yttrium oxide iodide (P4/nmm) | r²SCAN+rVV10 | mean atomic volume: 23.6 Å^3/atom
silver gallate (P3m1) | DFT-PBE | elastic constant C33: 181.9 GPa | elastic constant C44: 12.61 GPa | VRH Poisson's ratio: 0.393 | polycrystalline P-wave velocity: 4.292 km/s | polycrystalline shear wave velocity: 1.802 km/s | θD^el: 252.0 K